Within GGA-PBEsol, Fe4Ge in I4/m is found to have a volume of 11 Å^3/atom.